Calculated properties

Q: What does WC give for the neutral point defect Hᵢ in trigonal ordered Mg₀.₅Zn₀.₅O [P3m1, no. 156] (-1.5% biaxial (0001) strain, 36-atom supercell, elemental reference states) (remark: doubtful: it includes the strain energy of another functional's geometry)?
A: The formation energy is 1.66 eV.

Q: What does PW91 give for the neutral point defect Alᵢ in monoclinic Ga₂AlN₃ [Cm, no. 8] (36-atom cell, chemical potentials of the pure elements) (remark: doubtful: it includes the strain energy of another functional's geometry)?
A: The formation energy is 7.99 eV.

Task: estimate the SevenNet-0 (machine-learned potential) result for the neutral point defect V_Ge (next to 1 Ge and 3 Si) in trigonal Sn₂SiGe₃ [P3m1, no. 156] (24-atom cell, chemical potentials of the pure elements).
Answer: formation energy 0.63 eV

Q: What does r2SCAN+rVV10 give for the neutral point defect Vac_Mo (9-fold site) in monoclinic ordered VMo₄Ge₁.₅Si₁.₅ [C2, no. 5] (32-atom cell, chemical potentials of the pure elements) (remark: doubtful: it includes the strain energy of another functional's geometry)?
A: The formation energy is 1.72 eV.

Q: What does vdW-DF give for a neutral O vacancy in corundum-type In2O3 [R-3c] (30-atom cell, O-rich) (remark: doubtful: it includes the strain energy of another functional's geometry)?
A: The formation energy is 3.58 eV.

Q: What does PBEsol give for a neutral Tl vacancy (next to 3 Br and 3 I) in Tl3Br2I [P-6m2] (24-atom cell, from the pure elements)?
A: The formation energy is 1.59 eV.

Q: What does r2SCAN give for a neutral Rb vacancy (next to 4 F and 2 H) in Rb3KH2F2 [I4/mmm] (32-atom cell, from the pure elements)?
A: The formation energy is 3.67 eV.

Q: What does PET-OMat-S (machine-learned potential) give for the neutral point defect Hᵢ in hexagonal NaPt₃B [P6/mmm, no. 191] (30-atom cell, chemical potentials of the pure elements)?
A: The formation energy is 0.03 eV.